Simulation summary

We ran DFT-r2SCAN on a neutral vacant Cd site in orthorhombic cadmium zinc selenide CdZnSe2 in Pmn21, orthorhombic (32-atom cell, from the pure elements) and found that its formation energy is 3.62 eV.
We ran DFT-r2SCAN on a B substitutional on Si (site 11 of 11) in monoclinic Ge5Si11 in Cm, monoclinic (1 in 22) and found that its substitution energy is 0.97 eV.
We ran SevenNet-l3i5 (machine-learned potential) on the (110) surface of ScTi4Ir5 in P4/mmm (4.2 Å film) and found that its surface energy is 1.73 J/m2.
We ran GAM on monoclinic monocalcium aluminate in P21/m, monoclinic and found that its computed widest gap near the Fermi level is 5.218 eV and its computed gap between filled and empty levels is 5.218 eV.
When a 2D slab of monoclinic Ga4S3Te3 in Cm, monoclinic (1 layer) is calculated with r2SCAN+D3(BJ), the mean distance to the nearest neighbour is 2.434 Å, the height between the outermost atoms is 6.847 Å, the lattice constant a is 3.615 Å and the lattice constant b is 7.283 Å.
When Ni substituting for Ti in BaTiO3 in Amm2 (1 in 8) is calculated with DFT-r2SCAN, the lattice constant a is 3.953 Å, the lattice constant b is 5.682 Å, the lattice constant c is 5.716 Å, the mean distance from the doped site to its 6 nearest neighbours is 1.952 Å and the change in volume per atom is -1.401 %.
We ran DFT-PBEsol on the (100) surface of UPAs in P4/nmm (7.6 Å film) and found that its mean distance to the nearest neighbour is 2.663 Å, its distance between the film's outermost nuclei is 5.928 Å and its shortest distance between two atoms is 2.600 Å.
We ran r2SCAN+D3(BJ)-ATM on a neutral vacant I site (site 2 of 2) in monoclinic Sr4GeSeI2 in P2/m, monoclinic (32-atom cell, from the pure elements) and found that its formation energy is 4.25 eV.
When a Pt substitutional on Au in orthorhombic intermetallic Sr4AuZn3 in Pmm2, orthorhombic (1 in 4) is calculated with HSE03, the density of states within about 0.4 eV of the Fermi level is 0.680 states/eV per atom.
We ran DFT-HSE06 on orthorhombic magnesium vanadium oxide MgVO3 in Cmcm, orthorhombic and found that its computed widest gap near the Fermi level is 4.063 eV, its computed gap between filled and empty levels is 4.063 eV and its largest spin moment on one atom is 0.784 μB.
We ran DFT-r2SCAN on a neutral Si self-interstitial in orthorhombic SnSi3C2Ge2 in Fmm2, orthorhombic (32-atom cell) and found that its largest shift of a host atom is 1.005 Å.
We ran DFT-r2SCAN on trigonal intermetallic RhAuSn2 in P-3m1, trigonal and found that its volume is 20.6 Å³/atom.
We ran DFT-PBEsol on a neutral Cu interstitial in cubic rubidium sodium ruthenium fluoride Rb2NaRuF6 in Fm-3m, cubic (30-atom cell, from the pure elements) and found that its formation energy is 3.37 eV.
When the (110) face of tetragonal intermetallic Mg3ScNi4 in P4/mmm, tetragonal (10.9 Å film) is calculated with GAM (remark: doubtful: it includes the strain energy of another functional's geometry), the surface energy is 1.51 J/m2.
When tetragonal In2SbBi in I-42d, tetragonal is calculated with DFT-r2SCAN, the formation energy is -0.16 eV/atom.
When rhombohedral intermetallic Mg5Zn in R32, rhombohedral is calculated with DFT-HSE06 (remark: doubtful), the density of states within about 0.4 eV of the Fermi level is 0.286 states/eV per atom.
When the (100) face of orthorhombic barium strontium sulfide Ba2SrS3 in Immm, orthorhombic (11.0 Å film) is calculated with vdW-DF3-opt2, the ionization energy is 4.01 eV.
We ran DFT-r2SCAN on rhombohedral intermetallic BaRh2In in R-3m, rhombohedral and found that its lattice constant a is 4.646 Å, its lattice constant c is 16.61 Å, its density is 7.348 g/cm³, its mean distance to the nearest neighbour is 2.757 Å and its shortest distance between two atoms is 2.690 Å.
When tetragonal CuGeP2 in I-42d, tetragonal is calculated with PET-OMAD-S (machine-learned potential), the bulk modulus is 91 GPa.
When trigonal intermetallic Ta2W in P-3m1, trigonal is calculated with PET-OMat-S (machine-learned potential), the volume is 17.5 Å³/atom.
When thortveitite (Sc2Si2O7) in C2/m is calculated with MS0, the computed widest gap near the Fermi level is 5.183 eV and the computed gap between filled and empty levels is 5.183 eV.
We ran SevenNet-l3i5 (machine-learned potential) on the (101) face of tetragonal intermetallic Mg4ZrAg5 in P4/mmm, tetragonal (12.4 Å film) and found that its surface energy is 0.90 J/m2.
We ran DFT-r2SCAN on an I substitutional on S (next to 2 Ac, 1 La and 3 Rb) in monoclinic rubidium actinium lanthanum sulfide Rb2AcLaS4 in P2/m, monoclinic (1 in 16) and found that its substitution energy is 1.91 eV.
When cubic titanium zinc oxide Ti3Zn2O in P4132, cubic is calculated with DFT-HSE06, the bulk modulus is 154 GPa.